Calculated properties

| Compound | Space group | System | Method | Remark | Result |
|---|---|---|---|---|---|
| C | Fd-3m | Cl on C's site, charge -1, 2 unpaired electrons, no free-carrier scattering, 1e20 defects/cm³ | PBEsol (partly with r2SCAN force constants) + T-matrix and Boltzmann transport | the same calculation in r2SCAN missed its lab check on dopants that give free carriers; leaves out scattering by the defect's spin or reorientation; from a small supercell, whose images affect the defect strongly; the force constants are rough | lattice thermal conductivity at 300 K (with only the defect's mass change) 892 W/(m K); lattice thermal conductivity at 300 K (with only the defect's force-constant change) 651 W/(m K) |
| β-gallium sesquioxide | C2/m | F on the O site, orientation-averaged, 1×10²⁰ cm⁻³ defects in the +1 charge state, three-coordinate oxygen site bonded to two octahedral gallium atoms, without scattering by free carriers | PBEsol (partly with r2SCAN force constants) + T-matrix and Boltzmann transport | the same calculation in r2SCAN missed its lab check on dopants that give free carriers | lattice thermal conductivity at 300 K (with only the defect's mass change) 17.0 W/(m K) |
| w-aluminium nitride | - | Ta interstitial defect, direction-averaged, defect charge +5, carrier-phonon scattering not included | r2SCAN + T-matrix and Boltzmann transport | this method missed its lab check on dopants that give free carriers; the defect's scattering is probably a little low; rough, as it's largely extrapolated to long waves | lattice thermal conductivity at 300 K (1e21 defects/cm³) 18.4 W/(m K) |
| cubic boron nitride | - | C on the N site, defect charge -1, concentration 1e20 cm⁻³, carrier-phonon scattering not included | PBEsol (partly with r2SCAN force constants) + T-matrix and Boltzmann transport | the same calculation in r2SCAN missed its lab check on dopants that give free carriers; the defect's scattering is probably a little low | lattice thermal conductivity at 300 K (with only the defect's force-constant change) 849 W/(m K) |
| corundum (aluminum(III) oxide) | - | Ga on the Al site, 1E20 defects/cm3 of charge -2, Ga relaxes away from the ideal site, phonon scattering by carriers not included | HSE06 (partly with r2SCAN force constants) + T-matrix and Boltzmann transport | the same calculation in r2SCAN missed its lab check on dopants that give free carriers; the defect's scattering is probably a little low; may not be converged in the phonon mesh | lattice thermal conductivity at 300 K (perpendicular to c) 25.4 W/(m K); lattice thermal conductivity at 300 K (along c) 26.0 W/(m K) |
| 4H-SiC | P63mc | S on C's site, 4H polytype, hexagonal (h) C site, charge +2, no free-carrier scattering, 1e20 defects/cm³ | r2SCAN + T-matrix and Boltzmann transport | this method missed its lab check on dopants that give free carriers; the defect's scattering is probably a little low | lattice thermal conductivity at 300 K (perpendicular to c) 297 W/(m K); lattice thermal conductivity at 300 K (along c) 259 W/(m K) |
| rutile germanium(IV) oxide | P4_2/mnm | S on the O site, with 1 × 10²⁰ cm⁻³ of charge-neutral defects | PBEsol (partly with r2SCAN force constants) + T-matrix and Boltzmann transport | the same calculation in r2SCAN missed its lab check | lattice thermal conductivity at 300 K (perpendicular to c) 29.5 W/(m K); lattice thermal conductivity at 300 K (along c) 49.4 W/(m K) |
| wurtzite ZnO | P63mc | Nb on Zn's site, charge +3, no free-carrier scattering, 1e20 defects/cm³ | r2SCAN + T-matrix and Boltzmann transport | this method missed its lab check on dopants that give free carriers; the defect's scattering is probably a little low; the change in the bonds probably reaches beyond the atoms calculated | lattice thermal conductivity at 300 K (perpendicular to c) 23.5 W/(m K); lattice thermal conductivity at 300 K (along c) 22.8 W/(m K) |
| zinc-blende AlP | F-43m | Sb on Al's site, charge +2, no free-carrier scattering, 1e20 defects/cm³ | PBEsol (partly with r2SCAN force constants) + T-matrix and Boltzmann transport | the same calculation in r2SCAN missed its lab check on dopants that give free carriers | lattice thermal conductivity at 300 K (with only the defect's mass change) 39.1 W/(m K) |
| periclase (magnesium monoxide) | - | As on the O site, uncharged, spin magnetic moment 1 μB | PBEsol (partly with r2SCAN force constants) + T-matrix and Boltzmann transport | the same calculation in r2SCAN missed its lab check; leaves out scattering by the defect's spin or reorientation; sensitive to a small gap between the defect's levels | lattice thermal conductivity at 300 K (1e17 defects/cm³) 54.2 W/(m K); lattice thermal conductivity at 300 K (1e18 defects/cm³) 53.6 W/(m K); lattice thermal conductivity at 300 K (1e19 defects/cm³) 49.2 W/(m K); lattice thermal conductivity at 300 K (1e20 defects/cm³) 32.2 W/(m K); lattice thermal conductivity at 300 K (1e21 defects/cm³) 12.1 W/(m K) |
| zinc-blende aluminium arsenide | - | Mo on the Al site, q = +1, S = 2/2, without phonon–carrier scattering, n_def = 1×10²⁰ cm⁻³ | HSE06 (partly with r2SCAN force constants) + T-matrix and Boltzmann transport | the same calculation in r2SCAN missed its lab check on dopants that give free carriers; leaves out scattering by the defect's spin or reorientation | lattice thermal conductivity at 300 K (with only the defect's mass change) 48.9 W/(m K) |
| cubic BAs | F-43m | interstitial O, neutral, 1e20 defects/cm³ | HSE06 (partly with r2SCAN force constants) + T-matrix and Boltzmann transport | the same calculation in r2SCAN missed its lab check; from a small supercell, whose images affect the defect strongly; rough, as an atom is too loosely held to be harmonic | lattice thermal conductivity at 300 K (with only the defect's force-constant change, as if it had no mass) 223 W/(m K) |
| zinc-blende InP | F-43m | Na on In's site, charge -2, no free-carrier scattering, 1e20 defects/cm³ | HSE06 (partly with r2SCAN force constants) + T-matrix and Boltzmann transport | the same calculation in r2SCAN missed its lab check on dopants that give free carriers | lattice thermal conductivity at 300 K (with only the defect's mass change) 38.5 W/(m K) |
| IGZO | R3m | Fe on the Zn site, ordered host, defect charge +1, spin moment 5 μB per defect, carrier scattering of phonons omitted, defect density 1E20/cm³, direction-averaged | r2SCAN + T-matrix and Boltzmann transport | this method missed its lab check on dopants that give free carriers; the defect's scattering is probably a little low; leaves out scattering by the defect's spin or reorientation; the real, disordered material conducts heat much less well | lattice thermal conductivity at 300 K (with only the defect's force-constant change) 23.9 W/(m K) |
| aluminium antimonide | F-43m | Ga on the Al site, with 1 × 10²⁰ cm⁻³ of charge-neutral defects | HSE06 (partly with r2SCAN force constants) + T-matrix and Boltzmann transport | the same calculation in r2SCAN missed its lab check | lattice thermal conductivity at 300 K (with only the defect's mass change) 52.3 W/(m K); lattice thermal conductivity at 300 K (with only the defect's force-constant change) 66.6 W/(m K) |
| zinc-blende GaAs | F-43m | Ge on As's site, charge -1, no free-carrier scattering, 1e20 defects/cm³ | r2SCAN + T-matrix and Boltzmann transport | this method missed its lab check on dopants that give free carriers; the change in the bonds probably reaches beyond the atoms calculated | lattice thermal conductivity at 300 K (with only the defect's mass change) 42.6 W/(m K) |
| α-gallium mononitride | - | Cu on the Ga site, orientation-averaged, 1E20 defects/cm3, defect charge -1 e, 1 unpaired e⁻, free-carrier scattering not included | HSE06 (partly with r2SCAN force constants) + T-matrix and Boltzmann transport | the same calculation in r2SCAN missed its lab check on dopants that give free carriers; the defect's scattering is probably a little low; leaves out scattering by the defect's spin or reorientation | lattice thermal conductivity at 300 K (with only the defect's force-constant change) 75.8 W/(m K) |
| monoclinic hafnium(IV) oxide | - | Be on the Hf site, charge -2, Be relaxed off the site, like an interstitial beside a vacancy, no free-carrier scattering, 1e20 defects/cm³, axes a < b < c | PBEsol (partly with r2SCAN force constants) + T-matrix and Boltzmann transport | the same calculation in r2SCAN missed its lab check on dopants that give free carriers; the defect's scattering is probably a little low; the host's anharmonic force constants fit less well than usual | lattice thermal conductivity at 300 K (along a) 9.76 W/(m K); lattice thermal conductivity at 300 K (along b) 11.0 W/(m K); lattice thermal conductivity at 300 K (perpendicular to a and b) 8.60 W/(m K) |
| c-diindium trioxide | - | As on the In site, In(S6) site, q = +2, without phonon-carrier scattering, n_def = 1e20 cm⁻³ | HSE06 (partly with r2SCAN force constants) + T-matrix and Boltzmann transport | the same calculation in r2SCAN missed its lab check on dopants that give free carriers; the defect's scattering is probably a little low | lattice thermal conductivity at 300 K (with only the defect's force-constant change) 11.9 W/(m K) |
| diamond cubic elemental silicon | Fd-3m | N on a lattice site, defect charge +1, concentration 1e20 cm⁻³, carrier-phonon scattering not included | HSE06 (partly with r2SCAN force constants) + T-matrix and Boltzmann transport | the same calculation in r2SCAN missed its lab check on dopants that give free carriers | lattice thermal conductivity at 300 K (with only the defect's mass change) 158 W/(m K); lattice thermal conductivity at 300 K (with only the defect's force-constant change) 132 W/(m K) |